{"compound": "SiO2 on Si(001)", "system": "Si atom (bonded to 4 Si at 2.35 to 2.36 Å; 8.8 Å into the Si from the interface) in a stack", "method": "HSE06 ΔSCF", "remark": "atoms' shifts narrowly missed their lab check; one small model of the interface; the frozen core made Si's shifts 12% too large in test molecules", "Si 2p core-electron binding energy shift (ΔCEBE), with the average inside the silicon set to zero [eV]": 0.00}
{"compound": "c-Si", "system": "sulfur–nitrogen defect pair (S_Si–N_Si), charge +1, atom: Si with 1 S at 2.31 Å and 3 Si at 2.33 to 2.37 Å, 2.3 Å from the defect", "method": "r2SCAN ΔSCF", "remark": "such values missed their lab check; one k-point can split like atoms by about 0.3 eV; the frozen core may make Si's shifts 10 to 20% too large", "Si 2p core-level binding energy shift from the defect-free crystal [eV]": 1.15, "initial-state component of the silicon 2p XPS chemical shift, referenced to the defect-free host [eV]": 1.13, "final-state term of the Si 2p CLS (referenced to the defect-free bulk) [eV]": 0.02}
{"compound": "SiO2-covered 4H-SiC(11-20)", "system": "Si atom (bonded to 3 O at 1.62 to 1.63 Å and 1 Si at 2.46 Å; 1.3 Å from the defect's centre; 4.5 Å into the amorphous SiO2 from the interface) at an O vacancy (charge 0; 4.0 Å into the amorphous SiO2 from the interface) in a stack", "method": "PBEsol ΔSCF on HSE06 geometries", "remark": "atoms' shifts narrowly missed their lab check; one small model of the interface; the frozen core made Si's shifts 12% too large in test molecules; includes this model's interface dipole", "Si 2p core-level shift relative to the mean binding energy inside defect-free 4H-SiC [eV]": 1.69, "initial-state (IS) core-level shift ΔEIS of Si 2p, with the mean binding energy inside defect-free 4H-SiC taken as zero [eV]": 0.62, "core-hole relaxation contribution to the Si 2p chemical shift vs. the defect-free 4H-SiC interior average [eV]": 1.07}